DFT results

4H-carborundum, silicon-site vanadium paired with a native carbon interstitial, 4H polytype, charge 0, spin 1/2, on the quasi-cubic site of Si, about Cs symmetry, nucleus: V with 5 C at 1.87 to 2.04 Å, part of the defect and with the most spin / HSE / atomic spin population (Voronoi partitioning): 0.766 electrons / spin-up minus spin-down s occupation in the atom's PAW sphere: 0.006 electrons / p-orbital spin population in the atom's PAW sphere: 0.002 electrons / d-projected spin magnetization within the atom's PAW sphere: 0.761 electrons
hafnon (hafnium(IV) silicate), silicon-site boron paired with a vacancy on the oxygen sublattice (B_Si–V_O), charge 0, spin 1/2, about Cs symmetry, nucleus: Hf with 7 O at 2.10 to 2.26 Å, with the most spin / PBEsol on HSE06 geometries / atomic spin population (Voronoi partitioning): 0.316 electrons
diamond cubic elemental silicon (space group Fd3̄m, #227), substitutional gold impurity paired with interstitial vanadium, charge -1, spin 3/2, about C3v symmetry, nucleus: Si with 3 Si at 2.34 to 2.35 Å, 1 Au at 2.46 Å and 1 V at 2.72 Å, 2.72 Å from the atom with the most spin, mean of 3 alike / PBEsol on HSE06 geometries (remark: sensitive to the k-mesh) / atomic spin population (Voronoi partitioning): 0.030 electrons
ordered Hf₀.₅Zr₀.₅O₂ (space group Pc, #7), zirconium-site aluminum paired with hafnium-site titanium (Al_Zr–Ti_Hf), polar orthorhombic phase, Hf and Zr in alternate (001) planes, charge 0, spin 1/2, about C1 symmetry, nucleus: Hf with 7 O at 2.00 to 2.31 Å, 2.31 Å from the atom with the most spin / PBEsol on HSE06 geometries (remark: a lower, rearranged state exists) / atomic spin population (Voronoi partitioning): -0.007 electrons